Computed values

tetragonal ZrSiO4 (No. 141), N_O–La_Zr complex, charge +1, spin 1/2, about C1 symmetry, nucleus: N with 1 O at 1.37 Å, 1 Si at 1.81 Å, 1 Zr at 2.26 Å and 1 La at 2.64 Å, part of the defect and with the most spin by DD-PBE0 on HSE06 geometries (remark: a lower, rearranged state exists) → isotropic ¹⁴N hfcc 38.7 MHz, ¹⁴N dipolar HFCC A_dip (A∥ = A_iso + 2A_dip) 37.0 MHz, ¹⁴N nuclear quadrupole coupling constant -6.71 MHz, net spin within the atom's Voronoi cell 0.675 electrons
w-AlN, Li_Al, charge +1, spin 3/2, about C3v symmetry, nucleus: Li with 4 N at 2.01 to 2.10 Å, part of the defect, 2.09 Å from the atom with the most spin by DD-PBE0 on HSE06 geometries → ⁷Li Fermi contact coupling A_iso -2.07 MHz, ⁷Li dipolar hyperfine coupling T (A∥ = a_iso + 2T) -1.06 MHz, e²qQ/h for ⁷Li 0.15 MHz, net spin within the atom's Voronoi cell 0.128 electrons
4H-SiC (No. 186), P_C–N_C complex, in its lowest form at each charge by HSE06 (remark: not checked against measurements) → lowest eigenvalue of the elastic dipole tensor in charge state 0 (positive for lattice expansion) 12.0 eV, second-largest principal component of the elastic dipole tensor for charge state 0 (positive if the defect expands the lattice) 13.9 eV, elastic dipole tensor, max. principal value (q = 0, > 0 for expansion) 19.9 eV
diamond cubic Si (Fd-3m), C on Si's site next to Sb on Si's site, net spin 0 μB at charge +1 and 1 μB at charge 0 by HISS (remark: the pair isn't bound at some charges; the carrier changes its orbital on the way; from an extrapolated curve; such barriers missed their lab check, and real ones can be far lower) → classical barrier to electron trapping by the defect in charge state +1, from configuration-coordinate curves 0.04 eV, activation barrier for capture of an electron at charge +1, Marcus model 0.06 eV, activation barrier for capture of a hole at charge 0, Marcus model 0.20 eV
α-cristobalite SiO2(101) surface with 4.9 single silanol groups per nm², band of the C-H stretch of CH bonded to two C and Ir (4 modes per cell) at the reacting site after the step O-H* + Ir(MeCp)(chd) → O-Ir(chd)* + MeCpH (chd = 1,3-cyclohexadiene), 1.6 nm² cell by r2SCAN+rVV10 (remark: such values missed their lab check in r2SCAN+rVV10; the product may have lower forms) → intensity-weighted ⟨ν̃_harm⟩ 3146 cm⁻¹, 0→1 transition wavenumber (Morse oscillator estimate) 3017 cm⁻¹, ν̃_harm with H replaced by ²H 2326 cm⁻¹
amorphous multicomponent oxide with In, Ga and Zn cations in a mole ratio of 2:3:1, In atom (bonded to 4 O; to 5 O without the defect; 2.44 Å from the defect) at an O vacancy holding one H (charge +1; as H on metal; the missing O was bonded to 2 In and 2 Ga; nearest metals Ga at 1.9 Å, Ga at 2.2 Å, In at 2.4 Å, In at 2.4 Å and Zn at 3.5 Å) by r²SCAN (remark: such values missed their lab check, which had only other elements; a learned potential made the glass) → C_Q(¹¹⁵In) 405 MHz, quadrupole asymmetry parameter η 0.53
an extra Rh atom in amorphous Ta2O5, charge 0, mean over cells' lowest sites by HSE06 on r2SCAN geometries (remark: not checked against measurements; a learned potential made the glass) → solution energy referenced to the isolated Rh atom -2.23 eV
Cu (No. 225), ordered alloy with In on 1 of 16 Cu sites, neutral Cu15In cell of symmetry Im-3m, in tension along [110], other stresses relaxed by r²SCAN → relative change in volume ΔV/V_0 under 1% tensile strain 0.3 %, relative change in volume ΔV/V_0 under 2.5% tensile strain 0.6 %, relative change in volume ΔV/V_0 under 5% tensile strain 1.1 %, relative change in volume ΔV/V_0 under 6.2% tensile strain 1.2 %, relative change in volume ΔV/V_0 under 7.5% tensile strain 1.2 %, relative change in volume ΔV/V_0 under 10% tensile strain 1.0 %
Ga grain-boundary diffusion in the Σ = 11 (113)[1-10] symmetric tilt GB of FCC Ir by RPBE (remark: the same calculation in r2SCAN missed its lab check) → diffusion activation energy along [1-10], including any defect formation 2.45 eV, diffusion activation energy along [33-2], including any defect formation 3.50 eV, activation energy difference relative to bulk diffusion, along the easiest direction -1.28 eV, segregation-corrected activation energy difference, Q_gb + E_seg − Q_bulk (easiest direction) -1.60 eV
HCHO* dissociation to HCO* + H* on Cl/Mo(110) with 8.9 Cl atoms/nm², 1.12 nm² cell by rev-vdW-DF2 (remark: this method missed its lab check on clean surfaces' barriers; the layer rearranges into a higher form than its reference, and a lower one may exist) → E_TS − E_IS, with the adsorbed reactant as initial state 0.59 eV, activation energy of the reverse reaction from the separately adsorbed products 0.75 eV, transition-state energy relative to that on the clean surface, both referenced to the gas phase 1.89 eV
SiO2 on 4H-SiC(11-20), C atom (bonded to 3 Si at 1.79 to 1.80 Å; 2.1 Å from the defect's centre; 3.6 Å into the 4H-SiC from the interface) at a Si vacancy (charge -2; spin moment 2 μB; 5.3 Å into the 4H-SiC from the interface) in a stack by PBEsol ΔSCF on HSE06 geometries (remark: atoms' shifts narrowly missed their lab check; one small model of the interface; the mean of any spin-split line) → C 1s XPS chemical shift from the mean binding energy in the defect-free 4H-SiC interior -2.33 eV
6-layer stack of BN in Ab Ca Bc Ca Ab Bc stacking, sites lettered from the bottom, anions in capitals by LDA (remark: not checked against measurements) → avg. ESP at layer 2 atoms minus avg. ESP at layer 1 atoms (bottom-up numbering) -131.3 mV, avg. ESP at layer 3 atoms minus avg. ESP at layer 2 atoms (bottom-up numbering) -142.7 mV, avg. ESP at layer 4 atoms minus avg. ESP at layer 3 atoms (bottom-up numbering) 142.7 mV, avg. ESP at layer 5 atoms minus avg. ESP at layer 4 atoms (bottom-up numbering) 147.6 mV, avg. ESP at layer 6 atoms minus avg. ESP at layer 5 atoms (bottom-up numbering) 131.3 mV
amorphous multicomponent oxide with In, Ga and Zn cations in a mole ratio of 3:2:1, O atom (neighbours Ga at 1.81 Å (which has 4 O), Zn at 2.06 Å (5 O), In at 2.23 Å (6 O), In at 2.31 Å (6 O); 2.72 Å from the defect) at an O vacancy (charge +2; the missing O was bonded to 1 In, 2 Ga and 1 Zn; nearest metals Zn at 2.4 Å, Ga at 2.5 Å, In at 2.8 Å, Ga at 2.9 Å and Ga at 3.5 Å) by LAK with a full core hole on r2SCAN geometries (remark: such values missed their lab check; a learned potential made the glass) → O K-edge absorption onset shift relative to the same atom without the defect -0.10 eV, O K-edge XANES centroid shift (same atom, with defect minus without) -0.07 eV
zircon-type HfSiO4, Cd_Si, in the growth that favours it most, with chemical potentials relative to the elements of -1.51 eV for Cd and -7.1 eV for Si by r2SCAN with HSE06 band edges + a polaron self-interaction correction (remark: not converged with the cell's size; not checked against measurements) → formation energy in the -1 charge state with the Fermi level at the valence band maximum 7.88 eV
neutral hydrolysis of the Ti–N bond of TiF3-NHTi(OH)3 (a model cluster for the oxidized titanium nitride surface) in water, 3 further explicit waters, in pure water, hydrolysis by ωB97M-V/C-PCM//B3LYP-D4 (remark: this method missed its lab check; the metal has fewer neighbors than in many solids, so may react far more easily than its film; the metal may hold too few waters; ωB97M-V's barriers on metals are below measured ones; forms with a further bridge, which can be much lower, were left out) → Gibbs energy of activation at 25 °C taken as the largest increase from the reactants or any preceding minimum 31.2 kJ mol⁻¹, log10 of the reaction rate per bond in 1/s from the Eyring equation for pure water at 25 °C 7.3
a-SiOₓ (x = 1.75, Si40O70 model), reaction Si-O + HCl → Si-Cl + H-O of one molecule with one Si-O bond, at one 1.65 Å bond picked for a low transition state, with the attacked Si bonded to 3 O and 1 Si, and the leaving O to 2 Si at an angle of 146° to the bond by transition-state theory on r2SCAN+rVV10 (remark: not checked against measurements; the glass is a bond-switching model; may be several orders of magnitude too high; rough, as the saddle's unstable mode wasn't resolved; no tunnelling or back reaction) → log10 rate coefficient (s⁻¹, molecule already at the bond, 25 °C) -9.9, base-10 logarithm of the per-bond reaction rate in s⁻¹ under equilibrium with the gas phase (p = 1 bar, T = 25 °C) -9.9
gallium zinc oxide (amorphous, 1 Ga per 1 Zn), O atom (bonded to 1 Ga and 2 Zn; 3.45 Å from the defect) at an O vacancy (charge +2; the missing O was bonded to 2 Ga and 1 Zn; nearest metals Zn at 2.0 Å, Ga at 2.2 Å, Ga at 2.9 Å, Zn at 3.3 Å and Ga at 3.5 Å) by HSE06 on r2SCAN geometries (remark: such values missed their lab check; a learned potential made the glass) → C_Q (e²qQ/h) of ¹⁷O 4.33 MHz
gaseous SeF4, name: selenium tetrafluoride by binary-encounter-Bethe (BEB) theory on G0W0 levels//ωB97X-D3(BJ) (remark: this method missed its lab check) → peak total electron-impact ionisation cross-section 7.83 Å²
gas-phase dissociation Ni(CO)2(NCMe)⁺ (rearranged) → Ni(CO)(NCMe)⁺ + CO, NCMe: acetonitrile by ωB97M-V//ωB97X-D3(BJ) (remark: not checked against measurements; unsure, as CCSD(T) disagrees; the double hybrid and the other functionals disagree) → fragmentation energy at 0 K 0.83 eV
rhombohedral LaAlO3, N_O–N_O complex, in its lowest form at each charge by HSE06 (remark: rough, as the host's stress is far from linear; the supercell may bias an open shell's anisotropy; it may have changed its form; not checked against measurements) → strain-induced shift in formation energy under -2% in-plane biaxial strain on (001), q = +3, E_F = E_VBM 682 meV
amorphous In-Zn oxide (In:Zn = 1:1), O atom (bonded to 2 In and 2 Zn; 3.00 Å from the defect) at an O vacancy with one H 2.3 Å away (charge -1; as H on metal; the missing O was bonded to 1 In and 3 Zn; the metals nearest to the vacant site are In at 1.9 Å, Zn at 2.0 Å, Zn at 2.2 Å, Zn at 2.2 Å and In at 3.0 Å) by HSE06 on r2SCAN geometries (remark: such values missed their lab check; a learned potential made the glass; it may ionize in a larger cell; metals trap two of the electrons, and in HSE06 such forms are almost never as stable as charge +1; the sign means little, as η is near 1) → C_Q (e²qQ/h) of ¹⁷O -1.76 MHz
zinc-blende GaSb, Li_Ga by HSE06 (remark: an unsure finite-size correction; spin-orbit coupling matters here, and is left out; may be too deep) → charge-state transition level (-/2-) referenced to the VBM 0.28 eV, charge-state transition level (-/2-) under the CBM 0.60 eV
the product complex of the gas-phase protolysis MoHCp(CO)3 + HI → MoHI(CO)3 + CpH, singlet by ωB97X-D3(BJ) → interatomic distance R(Mo-C) for the bond cleaved during the reaction 2.24 Å, Mayer bond order of the reaction's scissile Mo–C bond 2.51, interatomic distance R(H-I) for the bond cleaved during the reaction 2.78 Å, Mayer bond order of the reaction's scissile H–I bond 0.00, separation of the molybdenum and iodine atoms between which the reaction forms a bond 2.82 Å, Mayer bond order (MBO) of the Mo–I bond created during the reaction 0.91
cubic ZnTe (No. 216), Ge_Zn, neutral by HSE06 (remark: from a small supercell, whose images affect the defect strongly) → Ge self-force constant (same in all directions) 6.2 eV/Å²